DFT results

Task: estimate the DFT (LDA) result for WC-type MoN (space group No. 187).
Answer: density of states within about 0.2 eV of the Fermi energy 0.525 states/eV per atom, avg. Fermi velocity v_F 6.427 10⁵ m/s and relative energy E_rel vs. the NiAs-type polymorph 90.19 meV/atom

Task: estimate the vdW-DF-C09 result for tetragonal AgCuIn4 (space group No. 97) (+3% uniaxial strain along [001], other dimensions held).
Answer: density of states within about 0.2 eV of the Fermi energy 0.405 states/eV per atom and applied uniaxial stress (σ > 0 for tension) 2.084 GPa

Task: estimate the WC result for tetragonal ordered Hf0.5Ti0.5N (space group No. 123) (+0.5% biaxial strain in the (100) plane).
Answer: density of states within about 0.2 eV of the Fermi energy 0.398 states/eV per atom and avg. Fermi velocity v_F 7.559 10⁵ m/s

Q: What does DFT (r2SCAN) give for rhombohedral AgInTe2 (space group No. 160)?
A: The density of states within about 0.2 eV of the Fermi energy is 0.151 states/eV per atom.

Q: What does PBE+D3(BJ) give for hexagonal ScB3N4 (space group No. 187) (on the lattice of AlB3N4) (remark: doubtful)?
A: The density of states within about 0.2 eV of the Fermi energy is 0.202 states/eV per atom.

Q: What does DFT (PBE) give for trigonal ordered CrW0.5Mo0.5N2 (space group No. 156) (-2% biaxial strain in the (0001) plane)?
A: The density of states within about 0.2 eV of the Fermi energy is 0.536 states/eV per atom, the energy difference ΔE with respect to the unstrained lattice is 17.33 meV/atom and the average in-plane normal stress (+ tensile, − compressive) is -15.44 GPa.

Q: What does DFT (PBE) give for orthorhombic ordered Hf0.75Ti0.25C (space group No. 65)?
A: The density of states within about 0.2 eV of the Fermi energy is 0.145 states/eV per atom.

Q: What does DFT (PBE) give for Pb2TiTaO6 (space group P4/mmm)?
A: The density of states within about 0.2 eV of the Fermi energy is 0.320 states/eV per atom.